Calculated properties

WS2, neutral vacancy on the W sublattice in a sheet, 36-atom cell | PBEsol | ionization potential: 5.57 eV
Al2NP (space group R3m), (11-20) surface, 5.2 Å film | PBE | ionization potential: 5.19 eV
CdHgBe2S4 (space group P3m1), (11-20) surface, 9.3 Å film | PBE+D3(BJ) | ionization potential: 5.41 eV
SnGe2S3 (space group P3m1), (11-20) surface, 5.8 Å film | PBE | ionization potential: 4.43 eV
ordered In0.4Ga0.4Al0.2P (space group R3m), (11-20) surface, 7.9 Å film | HSEsol | ionization potential: 5.85 eV
monoclinic HfO2, (001) surface, 10.3 Å film | LAK | ionization potential: 7.50 eV
ordered Sn0.5Ge0.5S2 (space group I4_1/a), two-dimensional (2D) nanosheet, 2 layers | r²SCAN | ionization potential: 6.10 eV
ordered Mg0.5Zn0.5F2 (space group P-42_1m), (100) surface, 7.1 Å film | HSE06@PBE | ionization potential: 10.84 eV
AgAlSSe (space group Cc), (010) surface, 8.3 Å film | PBE+D3(BJ) | ionization potential: 5.74 eV
InGaN2 (space group Pmn21), (100) surface, 5.1 Å film | PBE | ionization potential: 5.28 eV
BaCdSbF (space group P4/nmm), (100) surface, 4.6 Å film | PBE | ionization potential: 3.71 eV
BeZnSTe (space group R3m), (11-20) surface, 7.8 Å film | LDA | ionization potential: 5.55 eV